| Crystal | Space group | System | Functional | Remark | B–Y nearest-neighbour bond length for charge -3 [angstrom] | Displacement of B from the lattice site in charge state -3 [angstrom] |
|---|---|---|---|---|---|---|
| rhombohedral yttrium oxide fluoride | R-3m, #166 | B-for-O substitution | r2SCAN | this charge state isn't settled | 2.23 | 0.05 |